Simulation summary

Within LAK, RbCdIrBr₅Cl (space group P1) (remark: doubtful: it includes the strain energy of another functional's geometry) is found to have a ΔE_mix vs. P312 RbCdIrCl₆ and P312 RbCdIrBr₆ of -0.996 meV atom⁻¹.
Within LAK, RbCdIrBrCl5 (space group P1) (remark: doubtful: it includes the strain energy of another functional's geometry) is found to have a ΔE_mix vs. P312 RbCdIrCl₆ and P312 RbCdIrBr₆ of -1.144 meV atom⁻¹.